Computed values

At the DFT (LDA) level, CaCd2S3 [C2/m] (keeping the CaMg2S3 lattice) shows a directionally averaged hole effective mass (harmonic mean) of 0.424 m₀. At the DFT-PBEsol level, Ba3Mo2O9 [R-3m] (remark: doubtful) shows a directionally averaged hole effective mass (harmonic mean) of 2.183 m₀. According to DFT (LDA), Ge4Si5C3 [P3m1] (biaxial ε_∥ = +0.8%, (0001) plane) has a mean density of states in a window of roughly ±0.4 eV centred on E_F of 0.123 states/eV per atom. At the r²SCAN+D3(BJ) level, C12H12N2Te2 [P-1] (-1.5% uniaxial strain along [001]) shows a distance from N to its farthest first-shell neighbor of 1.338 Å and an average Poisson strain of 0.494 %. At the DFT-r2SCAN level, Mn3Cu2Ag3 [Immm] shows a volume of 15.3 Å3/atom. At the DFT (LDA) level, TlCrF6 [R-3] shows a volume of 12.4 Å3/atom. According to MS1, In2GaBAs4 [I-42m] has an E_form of -0.10 eV atom⁻¹. According to evGW0@PBEsol, C10H4Cl2N2S [P-1] (at p = 6 GPa) has a computed E_g of 2.45 eV.